{"compound": "orthorhombic V₃CrB₂", "space_group": "No. 38", "method": "r2SCAN", "bulk modulus [GPa]": 220}
{"compound": "Pm-3m KZnF3(110) on F-43m GaAs(110)", "method": "r2SCAN+rVV10 with HSE06 band edges", "valence band step from GaAs to KZnF₃ [eV]": -5.03, "conduction band step from GaAs to KZnF₃ [eV]": 0.0399}
{"compound": "Nb (110) covered by Mg (0001)", "method": "r2SCAN+rVV10", "work of separation (WoS) [J/m²]": 2.59, "shortest interatomic distance across the interface [Å]": 2.96, "CPD [eV]": -0.785}
{"compound": "W (110) bonded to anti-CdI2-type Ta₂C (01−11)", "method": "r2SCAN+rVV10", "interfacial cleavage energy [J/m²]": 4.88, "work of adhesion (limited to the metal's work of cohesion) [J/m²]": 4.88, "equilibrium wetting angle θ_eq [deg]": 75.6, "interfacial separation [Å]": 2.01}
{"compound": "cubic ZnS (100) covered by Pb (100)", "method": "r2SCAN+rVV10", "shortest interatomic distance across the interface [Å]": 2.81, "interface dipole potential step ΔV [eV]": -0.859}
{"compound": "ScN (100) deposited on SrO (100)", "method": "r2SCAN+rVV10 with HSE06 band edges", "valence band step from SrO to ScN [eV]": 1.64, "conduction band step from SrO to ScN [eV]": -2.21}
{"compound": "P63mc InN(11-20) on Pm-3m BaSnO3(100)", "method": "r2SCAN+rVV10", "work of separation (WoS) [J/m²]": 2.86, "shortest interatomic distance across the interface [Å]": 2.07, "interface dipole potential step ΔV [eV]": 1.08}
{"compound": "F-43m ZnTe(110) on Fm-3m SrO(100)", "method": "r2SCAN+rVV10", "work of separation (WoS) [J/m²]": 0.410, "shortest interatomic distance across the interface [Å]": 1.91, "interface dipole potential step ΔV [eV]": 1.65}
{"compound": "Pm-3m KMgF3(110) on R-3m Ba3V2O8(01-12)", "method": "r2SCAN+rVV10", "work of separation (WoS) [J/m²]": 0.965, "shortest interatomic distance across the interface [Å]": 2.11, "interface dipole potential step ΔV [eV]": 0.514}
{"compound": "R3m MoS2(0001) on I4/mmm Ca4As2O(001)", "method": "r2SCAN+rVV10 with HSE06 band edges", "valence band step from Ca₄As₂O to MoS₂ [eV]": -0.758, "conduction band step from Ca₄As₂O to MoS₂ [eV]": -1.21}
{"compound": "AlN (10-10) covered by Pt (111), lattice match 2", "method": "r2SCAN+rVV10", "shortest interatomic distance across the interface [Å]": 2.14, "interface dipole potential step ΔV [eV]": 1.13}
{"compound": "SrTiO₃ (110) deposited on CeO₂ (110)", "method": "r2SCAN+rVV10 with HSE06 band edges", "valence band step from CeO₂ to SrTiO₃ [eV]": 0.0859, "conduction band step from CeO₂ to SrTiO₃ [eV]": -0.0561}